Within RPBE//r2SCAN+rVV10, the etch reaction ScF3(s) + H(Me2amd)(g) → ScF2(Me2amd)(g) + HF(g) (Me2amd = N,N'-dimethylacetamidinate) of ScF₃ in its bulk form in Pm-3m (remark: only r2SCAN+rVV10 has a lab check's verdict) is found to have an overall energy of reaction per atom etched of 2.57 eV.

Within HSE06 (relaxed in HSE06), interstitial H in amorphous In-Ga-Zn oxide (In:Ga:Zn = 1:4:1) (174-atom sample no. 7) (remark: a learned potential made the glass; not checked against measurements; the RPA puts such levels lower in energy) is found to have a (+1/-1) transition level below the conduction band minimum (most stable site for each charge state, hydride only for charge -1) of -0.36 eV and a +1/-1 transition level depth below the conduction band edge, from the global-minimum site of each charge state of -0.36 eV.

the gas-phase dissociation ZnCl(Me-amd)⁻ → Zn(Me-amd)⁻ (rearranged) + Cl (Me-amd: N,N'-dimethylacetamidinato) was studied in ωB97M-V//ωB97X-D3(BJ) (remark: not checked against measurements), where its dissociation energy at 0 K equals 3.42 eV.

Within RPBE//rev-vdW-DF2, the reaction CH3C(CH2)CH2* → tmm* + H* on Si-terminated tetragonal MoSi2(112) (tmm: trimethylenemethane) (remark: not checked against measurements) is found to have a ΔE of reaction with adsorbates at infinite separation of -0.27 eV.

A Zn atom (neighbours O at 1.89, 1.98, 2.00 and 2.03 Å; nearest metal Zn at 2.61 Å) in amorphous In-Zn-O with In:Zn = 1:3 (quenched sample no. 2, free of defects) was studied in LAK ΔSCF on r2SCAN geometries (remark: not checked against measurements; a learned potential made the glass), where its XPS chemical shift ΔE_b of the Zn 2p level relative to its mean in the defect-free film equals 0.05 eV.

Within ωB97M-V/SMD//B3LYP-D4, the breaking of the Si-N bond by H₂F₃⁻(aq) in SiN_x modeled as the cluster Si(OH)₃-NHSiH₃ (associative pathway, 3 additional explicit waters, etchant concentration 1 mol/L) (remark: this method missed its lab check; the change with temperature is unreliable; ωB97M-V's Si-N barriers are far below those from measured etch rates) is found to have an activation free energy at 80 °C (largest rise from the reactants or any earlier minimum) of 62.7 kJ/mol and a log10 of the pseudo-first-order Eyring rate constant per bond in s⁻¹ at 80 °C and 1 mol/L etchant of 3.6.

MoCl5 adsorbed on a full inhibitor layer of acetylacetone (enol) (bound by Hacac → C5H7O2* + ½ H2; 2.4 per nm²) on clean Pt(111) (1.67 nm² periodic slab model) was studied in r2SCAN+rVV10, where its closest approach of the molecule's Cl to any inhibitor H atom equals 2.49 Å, its shortest adsorbate–surface Cl–Pt distance (Cl of the adsorbate, Pt of the surface) equals 2.56 Å, its closest approach of the molecule's Mo to any inhibitor O atom equals 2.11 Å, its z-position of the precursor Mo relative to the top heavy atom of the undisturbed layer equals 1.5 Å and its Bader net charge of the adsorbate equals -0.67 e.

Within transition-state theory on optB88-vdW//r2SCAN+rVV10, acetylacetone (enol) adsorbed on bare TiN(100) (1.16 nm² cell) (remark: not checked against measurements) is found to have an Arrhenius activation energy for molecular desorption (250 °C) of 1.88 eV, a lg(k_des/s⁻¹), molecular desorption, T = 150 °C of -2.6, a lg(k_des/s⁻¹), molecular desorption, T = 250 °C of 1.8, a lg(k_des/s⁻¹), molecular desorption, T = 350 °C of 4.7 and a lg(k_des/s⁻¹), molecular desorption, T = 450 °C of 6.7.

A freestanding 0.64-nm-thick (110)-oriented thin film of IrAl intermetallic in #221 (3-atomic-layer slab, ordered Cl adsorption on the top side at a coverage of 7.9 × 10¹⁴ atoms/cm², conduction along [001] at 300 K) was studied in PBEsol + non-self-consistent spin-orbit coupling on rescaled r2SCAN geometries (remark: not checked against measurements; the adsorbed atoms are so close that they probably repel and overlap), where its conductance per unit width in the ballistic limit equals 6.96 G₀/nm, its area-normalized ballistic conductance equals 0.850 ×10¹⁵ S/m², its (G_bal/A)/(G_bal/A)_bulk equals 2.61, its electrical conductivity normalized to the bulk value for the same constant relaxation time equals 2.28 and its ballistic conductance relative to the clean film along the same crystal direction equals 0.814.

Within HSE06, zirconium-site iridium in t-zirconium oxide is found to have a 0–0 transition energy for hole capture starting from charge state -1 of 3.35 eV, an E_rel (h⁺ capture at q = -1) of 0.88 eV, a ⟨ħω⟩ (h⁺ capture, initial q = -1) of 77 meV, a lower bound on the Huang–Rhys factor S for hole capture in charge state -1 of 11.5, a classical NMP hole-capture barrier (initial charge state -1) of 1.71 eV and a peak emission energy E_em for hole capture at charge -1 (if radiative) of 2.46 eV.

An O atom (bonded to 2 In, 1 Ga and 1 Zn; 3.35 Å from the defect) at an O vacancy (charge 0; the missing O was bonded to 1 In, 1 Ga and 1 Zn; nearest metals Ga at 1.5 Å, Zn at 1.8 Å, In at 1.8 Å, In at 3.4 Å and Zn at 3.4 Å) in amorphous phase of InGaZnO₄ (3 K/ps quench) was studied in r2SCAN (remark: such values missed their lab check; a learned potential made the glass), where its ¹⁷O C_Q equals 3.07 MHz and its quadrupolar asymmetry parameter η_Q equals 0.60.

A Cr atom (in C4CrO4; bonded to 4 C, and to 3 Ir of the surface) of reacted Cr(CO)6 (split into C4CrO4 (on Ir) and 2 × CO (on Ir)) on clean Ir(111) (surface coverage 0.98 nm⁻²) was studied in r2SCAN ΔSCF on r2SCAN+rVV10 geometries (remark: not checked against measurements; other products may be lower; less sure for a transition metal in a compound), where its ΔE_B(Cr 2p3/2) relative to Cr bound to 6 C in Cr(CO)₆(g), with the adsorbate-free work function φ added to the Fermi-referenced E_B equals -2.32 eV, its initial-state (IS) shift of the Cr 2p3/2 core-electron binding energy from that of Cr attached to 6 C in gaseous Cr(CO)₆, corrected by adding the adsorbate-free surface's work function equals 0.41 eV and its relaxation contribution to the Cr 2p3/2 chemical shift relative to Cr bonded to 6 C in the free Cr(CO)₆ molecule, after addition of the adsorbate-free substrate's work function equals -2.73 eV.

dissociative electron attachment to gas-phase SiH yielding H⁻ and Si was studied in ωB97M-V//ωB97X-D3(BJ) (remark: not checked against measurements), where its E_th (thermochemical, 0 K) equals 2.33 eV.

a lone Ir adatom on stepped Rh(111) at the B step (triangular microfacet) was studied in PBEsol (remark: the same calculation in r2SCAN+rVV10 missed its lab check on metal adatoms; one such structure, met by chance), where its adsorption energy relative to the gas-phase atom after incorporation into or restructuring of the surface equals -7.632 eV.

the gas-phase oxidative addition CuCp + Si2H6 → Cu(SiH3)2Cp was studied in transition-state theory with Eckart tunneling on r2SCAN-D4//ωB97X-D3(BJ) (remark: the same calculation in ωB97M-V missed its lab check on rates; in ωB97M-V at 300 °C it's limited by collisions, so only an upper bound; overstated, as the saddle lies below the reactants; may be far slower at low pressure), where its log10(k_∞/cm³ molecule⁻¹ s⁻¹) at 100 °C equals -9.5, its log10(k_∞/cm³ molecule⁻¹ s⁻¹) at 200 °C equals -9.4, its log10(k_∞/cm³ molecule⁻¹ s⁻¹) at 300 °C equals -9.4 and its log10(k_∞/cm³ molecule⁻¹ s⁻¹) at 400 °C equals -9.3.

Within r2SCAN, an O atom (bonded to 2 In and 1 Ga; to 2 In, 1 Ga and 1 Zn without the defect; 3.66 Å from the defect) at an O vacancy (charge 0; the missing O was bonded to 1 In, 1 Ga and 1 Zn; nearest metals Zn at 1.5 Å, Ga at 1.7 Å, In at 2.1 Å, Ga at 2.9 Å and Zn at 3.5 Å) in amorphous mixed oxide of indium, gallium and zinc in the atomic proportions 2:1:1 (remark: such values missed their lab check; a learned potential made the glass) is found to have a ¹⁷O C_Q of 4.59 MHz and a quadrupolar asymmetry parameter η_Q of 0.56.

Within r2SCAN with HSE06 band edges, germanium-site iridium in ordered Ge₀.₂₅Si₀.₇₅ in #115 (atomically ordered alloy) (remark: a charge may not be stable; this method missed its lab check) is found to have a lowest value of q among the stable charge states of -1 e.

the gas-phase reaction ZnI2 → Zn + I2 was studied in r2SCAN+rVV10//PBE0-D3(BJ) (remark: not checked against measurements), where its reaction enthalpy at 298 K equals 286.9 kJ/mol.

a single Pt adatom at a close-packed step of Cu(100) was studied in RPBE, where its energy at the lower step edge relative to the terrace equals -0.367 eV.

The etch step F2(g) → F (on 1 Al) + F (on 1 N) (F2 breaking its F-F bond) on clean AlN(101̄0) surface (lateral cell size: 0.93 nm²) was studied in r2SCAN+rVV10 (remark: not checked against measurements), where its product energy relative to the separated reactants equals -6.29 eV.

Within r2SCAN on HSE06 geometries, gallium-site chromium in wurtzite gallium(III) nitride (charge +1, spin 1, about C3v symmetry, nucleus: Ga with 4 N at 1.94 to 1.95 Å, 5.52 Å from the atom with the most spin, mean of 3 alike) (remark: the sign means little, as η is near 1) is found to have a C_Q(⁶⁹Ga) of 2.81 MHz.

monoclinic P21/c HfO₂ co-doped with Al (6.25%) and Ta (6.25%) on the cation sublattice (epitaxially strained to the (001) plane of the polar phase at -2% biaxial strain, in its own lowest-energy orientation, single Hf₂₈Al₂Ta₂O₆₄ SQS) was studied in r2SCAN (remark: not checked against measurements), where its average low-frequency dielectric constant at constant strain equals 17.7, its clamped out-of-plane static dielectric constant with the long axis normal to the film and the 2-fold axis in-plane equals 15.2, its average high-frequency dielectric constant ε_∞ equals 4.59, its lowest principal static dielectric constant at constant strain equals 14.8, its middle principal static relative permittivity at fixed strain equals 19.0 and its largest principal low-frequency dielectric constant, clamped (fixed strain) equals 19.3.

V2B3 in Cmcm ((010) top surface, current along [001], single crystal with fully diffuse surfaces) was studied in r2SCAN + a Boltzmann size-effect model (remark: not checked against measurements; its bulk resistivity comes from a calculation that missed its lab check), where its thin-film resistivity at 295 K and 5 nm thickness equals 15.8 μΩ-cm, its thin-film resistivity at 295 K and 10 nm thickness equals 13.2 μΩ-cm and its thin-film resistivity at 295 K and 20 nm thickness equals 11.7 μΩ-cm.

Within a collision-limit estimate on r2SCAN-D4//PBE0-D3(BJ), the gas-phase reaction B(hmds)3 → B(hmds)2 + hmds (hmds: bis(trimethylsilyl)amido) (remark: not checked against measurements) is found to have an upper limit of log10 k∞ (k∞ in s⁻¹) at 200 °C of -18.0, an upper limit of log10 k∞ (k∞ in s⁻¹) at 300 °C of -10.5 and an upper limit of log10 k∞ (k∞ in s⁻¹) at 400 °C of -5.2.

Within r2SCAN, hafnium dioxide in #14 (baddeleyite form with β = 100° and a < b < c, stretched by the same strain in all directions in the (001) plane, thickness unconstrained) is found to have an in-plane normal stress along [010] at maximum stress (tension positive) of 21.4 GPa, a tension-positive in-plane direct stress at right angles to [010] at the highest stress reached of 19.0 GPa, a shortest Hf–O bond length at peak stress among bonds present in the unstrained crystal of 2.1 Å, a d_max(Hf–O) at peak stress over pairs that are neighbors at zero strain of 2.43 Å, a d_min(O–O) at peak stress (neighbor pairs of the unstrained lattice) of 2.58 Å and a maximum O-O distance at maximum stress among pairs that are neighbors at zero strain of 2.66 Å.

Within ωB97M-V/SMD//B3LYP-D4, the aqueous cleavage of the Ga-O bond of Ga(OH)2(H2O)-OIn(OH)2(H2O) (a cluster model of an oxide of In, Ga, Zn or Sn, such as IGZO or ITO) by HF with H3O⁺ (route starting with metal binding of the new group, in 1 M pre-associated etchant with 3 extra explicit solvent waters) (remark: this method missed its lab check; the metal has fewer neighbors than in many solids, so may react far more easily than its film; the metal may hold too few waters; ωB97M-V's barriers on metals are below measured ones; forms with a further bridge, which can be much lower, were left out) is found to have a gas-phase ΔE_el part of the activation Gibbs energy at 25 °C of 136.9 kJ/mol, a continuum solvation component of the Gibbs free energy barrier at 25 °C of -62.5 kJ/mol, a ΔZPE‡ at 25 °C of -17.0 kJ/mol, a ΔH‡_thermal (25 °C, excl. ZPE) of -1.9 kJ/mol and an entropic component of the activation free energy (−TΔS, 25 °C) of 1.7 kJ/mol.

Within DD-PBE0, N-doped amorphous In-Zn-O (one N_O, In:Zn = 1:1) (O site with d(O–Zn) = 1.95 Å and d(O–In) = 2.05, 2.11 Å in the defect-free cell) (remark: a learned potential made the glass; not checked against measurements, and a related check on crystals missed; a single hole may be bound too weakly; one site in one model) is found to have an effective U of the defect of -0.57 eV.

An O atom (bonded to 4 In; 3.12 Å from the defect) at interstitial H (charge -1; as a hydroxyl; nearest metals In at 2.7 Å, In at 2.8 Å, In at 2.9 Å, In at 3.0 Å and Zn at 3.1 Å) in amorphous mixed oxide of indium, gallium and zinc in the atomic proportions 3:1:1 was studied in r2SCAN (remark: such values missed their lab check; a learned potential made the glass; metals trap two of the electrons, and in HSE06 such forms are almost never as stable as charge +1; includes a lasting rearrangement of the glass), where its ¹⁷O C_Q equals -2.83 MHz and its quadrupolar asymmetry parameter η_Q equals 0.28.

the gas-phase reaction Fe(C2Me2)(CO)4 → Fe(CO)4 + butyne (C2Me2: 2-butyne, butyne: 2-butyne) was studied in ωB97M-V//PBE0-D3(BJ) (remark: this method missed its lab check; unsure, as CCSD(T) disagrees; a ground state's spin is unsure), where its DH_298 (bond dissociation enthalpy) equals 99.6 kJ/mol, its free energy change ΔG for the reaction at 298 K, 1 bar equals 42 kJ/mol, its free energy change ΔG for the reaction at 500 K, 1 bar equals 2 kJ/mol and its free energy change ΔG for the reaction at 700 K, 1 bar equals -38 kJ/mol.

gaseous SeEtF (name: ethylfluoroselenium) was studied in CCSD(T)//ωB97X-D3(BJ) (remark: not checked against measurements), where its vertical IP equals 8.99 eV, its ionization energy (adiabatic) equals 8.88 eV, its electron affinity (adiabatic) equals 0.81 eV and its VDE (anion) equals 2.33 eV.

Within ωB97M-V/SMD//B3LYP-D4, the Ga-O bond-breaking step in the aqueous HF etching of In, Ga, Zn or Sn oxide (e.g. IGZO or ITO, modeled by the Ga(OH)₂(H₂O)-OIn(OH)₂(H₂O) cluster) (1 M etchant, 3 more waters treated explicitly, bond from the metal to the incoming group forms first) (remark: this method missed its lab check; includes the metal's uptake of water; the metal may hold too few waters; forms with a further bridge, which can be much lower, were left out) is found to have a Gibbs free energy of association of the separated reactants into the reactant complex at 25 °C of -69.3 kJ/mol, a Gibbs energy of activation Δ‡G for TS1 measured from the isolated reactants (formation of the Ga-F bond, 25 °C) of -42.7 kJ/mol, a ΔG(separated reactants → intermediate) at 25 °C, with the bond still intact and a new ligand other than water on the metal of -68.8 kJ/mol, a Gibbs energy of the Ga–O cleavage transition state (TS2) at 25 °C measured from the reactants at infinite separation of -42.2 kJ/mol and a Gibbs free energy of the product complex relative to the separated reactants at 25 °C of -50.6 kJ/mol.

CsCl-type ScRu (crystal structure from r2SCAN) was studied in LAK, where its ρλ at constant λ equals 6.72 ×10⁻¹⁶ Ω m².